formula & system & theory & remark & result \\
\hline
interstitial C near the interface of amorphous Al2O3 on amorphous InGaZn4O7 & 0.1 Å into the amorphous Al2O3 from interface 2, bonded to 2 O + 1 Zn at charge +3, bonded to 1 Ga + 1 O + 1 Zn at charge 0 & HSE & one site in one model; one charge is only metastable; includes a wider rearrangement of the stack; the defect moves or rebonds away from this site; this method missed its lab check & +2/+1 CTL referenced to the VBM of amorphous InGaZn$_4$O$_7$ 4.78 eV; conduction band minimum of amorphous InGaZn$_4$O$_7$ minus the (+2/+1) charge transition level -2.31 eV; +2/+1 CTL referenced to the VBM of amorphous Al$_2$O$_3$ 4.88 eV; conduction band minimum of amorphous Al$_2$O$_3$ minus the (+2/+1) charge transition level 0.55 eV; +2/0 CTL referenced to the VBM of amorphous InGaZn$_4$O$_7$ 3.80 eV; conduction band minimum of amorphous InGaZn$_4$O$_7$ minus the (+2/0) charge transition level -1.33 eV \\
substitutional Ga on an Hf site near the amorphous HfO$_2$/amorphous InGaZn$_4$O$_7$ interface & 6.0 Å into the amorphous HfO2 from interface 2, at a site bonded to 6 O & HSE & one site in one model; one charge is only metastable; the glass itself may hold the carrier; involves a charge at which the stack's own anions bond to each other; not converged with the cell's size; this method missed its lab check & +3/+2 CTL referenced to the VBM of amorphous InGaZn$_4$O$_7$ -0.02 eV; conduction band minimum of amorphous InGaZn$_4$O$_7$ minus the (+3/+2) charge transition level 2.50 eV; +3/+2 CTL referenced to the VBM of amorphous HfO$_2$ -0.17 eV; conduction band minimum of amorphous HfO$_2$ minus the (+3/+2) charge transition level 5.73 eV \\